Simulation summary

Calculations on selenium-doped GaAlAs₂ (P-4m2) containing 6.8×10²⁰ cm⁻³ of substitutional Se_As (3.12% of that sublattice) (ordered alloy, periodic array of neutral dopants, at the undoped r2SCAN lattice, no spin-orbit coupling) with r²SCAN (remark: not checked against measurements) yield a carrier group velocity at the Fermi surface divided by that of the pristine host band, corrected for the array's zone folding of 1.01, a spectral weight retained by the unfolded band at EF of 95 %, a Se character of the band at the Fermi surface of 2.7 % and a contribution of the replaced host atom to the band at the Fermi surface before doping of 1.1 %.